DFT-r2SCAN run on IrPt3Ge4 (space group No. 6) finished: real part of the dielectric constant at a wavelength of 633 nm = 11, optical dielectric constant (imaginary part, 633 nm) = 18
r²SCAN+U run on Rb6CuSi2O8 (space group No. 2) finished: ΔHf = -2.22 eV atom⁻¹
DFT-r2SCAN run on V5Fe2 (space group No. 12) finished: principal component of the electric field gradient at the iron site = 2.46 ×10²¹ V/m², quadrupole asymmetry parameter for iron = 0.73
DFT-r2SCAN run on CuGa2AsSe2 (space group No. 36) finished: ΔE(VB1–VB2) = 0.02 eV